Computed values

r2SCAN+rVV10 gives a (101̄0)-oriented Ti₃Co₂Ga₃ surface (P6̄2m, #189) (film 17.1 angstroms in thickness) a density of states within about 0.2 eV of the Fermi energy of 0.636 states/eV per atom.
r2SCAN meta-GGA gives a slab cut parallel to the (100) plane of SrCo₂Ga₂ (thickness ~10 Å, Sn replacing the outermost Ga atoms) a density of states within about 0.2 eV of the Fermi energy of 0.577 states/eV per atom, a DOS spin polarization near E_F of -12.47 % and a largest atomic spin magnetic moment of 1.672 μB.
HISS predicts that a (1 0 0)-oriented Y₃Pd₂ surface (P4/mbm, #127) (film 7.7 angstroms in thickness) has a density of states within about 0.2 eV of the Fermi energy of 0.880 states/eV per atom.
HSE12s predicts that a (112̄0)-oriented Sr₂RhZn surface (R3m, #160) (film 6.5 angstroms in thickness) (remark: doubtful) has a density of states within about 0.2 eV of the Fermi energy of 0.575 states/eV per atom.
BEEF-vdW predicts that a (112̄0)-oriented SrCu surface (R3̄m, #166) (film 4.3 angstroms in thickness) (remark: doubtful) has a density of states within about 0.2 eV of the Fermi energy of 0.512 states/eV per atom.
BEEF-vdW predicts that a (0 0 1)-oriented Co₂Ni surface (I4₁/amd, #141) (film 15.5 angstroms in thickness) has a density of states within about 0.2 eV of the Fermi energy of 1.066 states/eV per atom and a largest atomic spin magnetic moment of 1.866 μB.
HSE06 hybrid DFT predicts that a (112̄0)-oriented CoPdGe₂Si₂ surface (R3m, #160) (film 4.0 angstroms in thickness) has a density of states within about 0.2 eV of the Fermi energy of 0.252 states/eV per atom.
HSEsol gives a (1 1 0)-oriented YSc₂Al surface (P4mm, #99) (film 4.7 angstroms in thickness) a density of states within about 0.2 eV of the Fermi energy of 0.894 states/eV per atom.
HSE06 hybrid DFT predicts that the (11-20) surface of SrGaSi (P-6m2) (22.9 Å film) has a density of states within about 0.2 eV of the Fermi energy of 0.269 states/eV per atom.
optB86b-vdW predicts that a (1 1 0)-oriented LaYRuCu surface (F4̄3m, #216) (film 12.2 angstroms in thickness) has a density of states within about 0.2 eV of the Fermi energy of 0.661 states/eV per atom.
DFT (PBEsol) predicts that a (1 0 1)-oriented La₂Ta₂O₅Se₂ surface (I4/mmm, #139) (film 4.0 angstroms in thickness) has a density of states within about 0.2 eV of the Fermi energy of 0.716 states/eV per atom.
r2SCAN+rVV10 predicts that Ca2RuSi2 (C2/m) has a density of states within about 0.2 eV of the Fermi energy of 0.483 states/eV per atom.
r2SCAN+rVV10 gives WRuO4 (Cmmm) a density of states within about 0.2 eV of the Fermi energy of 0.414 states/eV per atom.
DFT (PBEsol) gives a slab cut parallel to the (100) plane of Ni₂AuZn (approximately 8 Å thick, indexed in the ordered unit cell, with Cu on the outermost Au sites) a density of states within about 0.2 eV of the Fermi energy of 0.998 states/eV per atom, a DOS spin polarization near E_F of -17.12 % and a largest atomic spin magnetic moment of 0.105 μB.
HSE06 hybrid DFT predicts that HfZr3NbN5 (I4mm) (remark: doubtful) has a density of states within about 0.2 eV of the Fermi energy of 0.291 states/eV per atom.
r2SCAN meta-GGA predicts that a (101̄0)-oriented La₂CrAl₃ surface (P6₃/mmc, #194) (film 14.8 angstroms in thickness) has a density of states within about 0.2 eV of the Fermi energy of 0.559 states/eV per atom, a DOS spin polarization near E_F of 13.25 % and a largest atomic spin magnetic moment of 3.733 μB.
HISS predicts that a (1 0 0)-oriented NbCuAl surface (I4mm, #107) (film 5.7 angstroms in thickness) has a density of states within about 0.2 eV of the Fermi energy of 0.320 states/eV per atom.
r2SCAN meta-GGA predicts that a (1 0 0)-oriented TaNb₄Ge₃ surface (I4/mcm, #140) (film 10.1 angstroms in thickness) has a density of states within about 0.2 eV of the Fermi energy of 0.773 states/eV per atom.
rev-vdW-DF2 gives a sheet of Hf3TaSe4Te4 (Cm) (2 layers) a density of states within about 0.2 eV of the Fermi energy of 0.389 states/eV per atom.
r2SCAN+SOC predicts that a slab cut parallel to the (001) plane of WCr₂ (thickness ~13 Å, V replacing the outermost Cr atoms) (remark: doubtful) has a density of states within about 0.2 eV of the Fermi energy of 0.562 states/eV per atom, a largest atomic spin magnetic moment of 1.734 μB and a maximum absolute local orbital moment of 0.065 μB.
DFT (PBEsol) gives a (1 1 0)-oriented Nb₃MoRu₂ surface (P4/mmm, #123) (film 6.7 angstroms in thickness) (remark: doubtful) a density of states within about 0.2 eV of the Fermi energy of 0.978 states/eV per atom.
r2SCAN meta-GGA predicts that the (110) surface of WMo2Cr (P4/mmm) (6.5 Å film) has a density of states within about 0.2 eV of the Fermi energy of 0.878 states/eV per atom.
r2SCAN+D3(BJ) gives a 2D slab of ThBrCl (P2₁/m, #11) (N = 2 layers) a density of states within about 0.2 eV of the Fermi energy of 0.439 states/eV per atom.
vdW-DF predicts that a slab cut parallel to the (001) plane of La₃Pt₂Cu₄ (t_film ≈ 8 Å, surface ∥ parent {10-11}_hex) has a density of states within about 0.2 eV of the Fermi energy of 0.695 states/eV per atom.
r2SCAN+rVV10 gives a (0 0 1)-oriented NiAl₁₂ surface (Im3̄, #204) (film 7.5 angstroms in thickness) (remark: doubtful) a density of states within about 0.2 eV of the Fermi energy of 0.361 states/eV per atom.
r2SCAN meta-GGA gives the (0001) surface of Co4Ni3 (P63/m) (4.0 Å film) a density of states within about 0.2 eV of the Fermi energy of 0.968 states/eV per atom, a DOS spin polarization near E_F of -70.21 % and a largest atomic spin magnetic moment of 2.038 μB.
HSEsol gives a (10-10) film of Ti2Rh3Cu (about 7 Å thick ({211} on the underlying cubic axes), with Au for the outermost Cu) a density of states within about 0.2 eV of the Fermi energy of 0.544 states/eV per atom.
HSE03 predicts that a (112̄0)-oriented Zr₄GeC₂As surface (P6̄m2, #187) (film 6.7 angstroms in thickness) has a density of states within about 0.2 eV of the Fermi energy of 0.476 states/eV per atom.
DFT (PBEsol) gives a (112̄0)-oriented BaSrMgPd surface (R3m, #160) (film 9.1 angstroms in thickness) a density of states within about 0.2 eV of the Fermi energy of 0.674 states/eV per atom.
HSEsol predicts that SrLaAu₃ (Cmcm, #63) has a density of states within about 0.2 eV of the Fermi energy of 0.445 states/eV per atom.
r2SCAN meta-GGA gives a (1 1 0)-oriented IrCoGe₂ surface (Fm3̄m, #225) (film 8.5 angstroms in thickness) a density of states within about 0.2 eV of the Fermi energy of 0.505 states/eV per atom and a largest atomic spin magnetic moment of 1.530 μB.
DFT (PBEsol) predicts that a slab cut parallel to the (010) plane of NbW (parent-cubic {100} orientation, thickness of about 11 Å, with replacement of the outermost tungsten by rhenium) has a density of states within about 0.2 eV of the Fermi energy of 0.934 states/eV per atom.